r2SCAN predicts that Y4NbN5 [I4] has a ⟨q_Bader⟩(Y) of 1.88 e, a ⟨q_Bader⟩(Nb) of 2.02 e and a ⟨q_Bader⟩(N) of -1.91 e. r2SCAN predicts that GaPdNi [Pnma] has a R at λ = 450 nm of 48 %, a R at λ = 550 nm of 54 %, a R at λ = 633 nm of 59 % and a R at λ = 650 nm of 60 %. r2SCAN gives Fe5Si [P4/mmm] a ⟨q_Bader⟩(Fe) of 0.01 e and a ⟨q_Bader⟩(Si) of -0.04 e. r²SCAN+rVV10 predicts that AuCsTe3 [C2/c] has a Pugh ratio (K/G) of 2.49, a longitudinal speed of sound of 2.10 km/s, a transverse sound velocity of 1.08 km/s, a mean sound speed of 1.21 km/s, a characteristic Debye temperature Θ of 107 K and a minimum lattice thermal conductivity κ_min of 0.21 W m⁻¹ K⁻¹.